formula & case & theory & remark & infrared intensity (per cell, field normal to the surface) [km/mol] \\
\hline
α-cristobalite SiO2(101) slab bearing 4.9 single silanols (≡Si-OH) per square nanometer of surface & band of the O-H stretch of hydrogen-bonded OH bonded to Si (one mode per cell) at the reacting site before the step O-MoOCl3* + H2O → O-MoOCl2(OH)* + HCl (earlier: MoOCl4 binds at O-H and loses Cl as HCl), cell area 1.6 nm² & rev-vdW-DF2 & not checked against measurements & 130 \\
bare Ru(0001) & band of the C-H stretch of CH2 bonded to three Ru (the lower in wavenumber of 2 such; one mode per cell) at the reacting site after the step Me* → CH2* + H* (earlier: Me is adsorbed alone), 1.0 nm² cell & PBEsol & not checked against measurements; the product may have lower forms & 0.2 \\